DFT results

- amorphous HfO₂/amorphous In₃GaZn₂O₈ heterostructure, O atom (bonded to 3 In at 2.16 to 2.39 Å and 1 Hf at 2.19 Å; 4.6 Å from the defect's centre; 1.1 Å into the amorphous In3GaZn2O8 from the interface) at an O vacancy (charge 0; 0.5 Å into the amorphous In3GaZn2O8 from the interface) in a stack: r2SCAN ΔSCF on HSE06 geometries (remark: atoms' shifts narrowly missed their lab check; one small model of the interface) O 1s chemical shift relative to the same atom in the absence of the defect 0.08 eV